Simulation summary

Crystal  System  Method  Remark  Electron barrier (interface that the polarization points away from) [eV]  Electron barrier (interface that the polarization points toward) [eV]  Hole barrier (interface that the polarization points away from) [eV]  Hole barrier (interface that the polarization points toward) [eV]
orthorhombic (Pca2_1) Hf0.5Zr0.5O2(111) ferroelectric capacitor with Ru(0001) electrodes at zero bias  thickness: 6 cation planes, alloy: ordered, electrodes: hcp Ru strained to the film, model: abrupt single-domain, P reference: cubic fluorite, top interface: +1/2 O per outermost cation, P direction: top to bottom  r2SCAN+rVV10  the same calculation in HSE06 missed its lab check  2.33  2.06  2.25  2.51